rock-salt MgO, Fe incorporated on the Mg sublattice, charge +2, spin 2, about D4h symmetry, nucleus: Fe with 6 O at 1.90 to 2.09 Å, part of the defect and with the most spin; HSE06 (remark: transition-metal guests' couplings missed their lab check; the orbital term is left out, and may be large); A_iso(⁵⁷Fe) -16.0 MHz; ⁵⁷Fe dipolar hyperfine parameter A_dip (A∥ = A_iso + 2A_dip) 3.17 MHz
wurtzite GaN, Fe–B complex (Fe_Ga–B_Ga), charge +1, spin 3, about C1 symmetry, nucleus: Fe with 4 N at 1.94 to 2.06 Å, part of the defect and with the most spin; PBEsol on HSE06 geometries (remark: transition-metal guests' couplings missed their lab check; a state with opposed spins is lower; not HSE06's ground state; the orbital term is left out, and may be large); A_iso(⁵⁷Fe) -9.28 MHz; ⁵⁷Fe dipolar hyperfine parameter A_dip (A∥ = A_iso + 2A_dip) -0.17 MHz
beta-Ga2O3 in C2/m, Cl on O's site next to Fe on Ga's site, charge +1, spin 5/2, on the O site with 3 Ga at a mean 1.91 Å and the Ga site with 6 O at a mean 2.00 Å, about C1 symmetry, nucleus: Fe with 5 O at 1.93 to 2.13 Å and 1 Cl at 2.40 Å, part of the defect and with the most spin; r²SCAN on HSE06 geometries (remark: transition-metal guests' couplings missed their lab check; the orbital term is left out, and may be large); A_iso(⁵⁷Fe) -16.1 MHz; ⁵⁷Fe dipolar hyperfine parameter A_dip (A∥ = A_iso + 2A_dip) -0.10 MHz